First-principles data

| crystal | symmetry | theory | remark | ΔH$_{mix}$ relative to Ba$_{2}$ScTaO$_{6}$ (Fm$\bar{3}$m) and Ca$_{2}$ScTaO$_{6}$ (Fm$\bar{3}$m) [meV per atom] |
|---|---|---|---|---|
| BaCaScTaO$_{6}$ | F$\bar{4}$3m, No. 216 | LDA (VWN) | doubtful: it includes the strain energy of another functional's geometry | 9.895 |